Calculated properties

Formula  Symmetry  System  Theory  Remark  Result
CaGa2  R-3m  on the lattice of CaSi2  LDA  -  calculated VBM–CBM gap 0.00 eV
D022 TiAl₃  -  under uniaxial strain of -1% in the [110] direction  EAM (force field)  doubtful: it relaxed to a cell whose proportions differ from the given one's by over 8%  elastic strain energy 0.819 meV/atom; uniaxial stress (+ tensile, − compressive) -1.607 GPa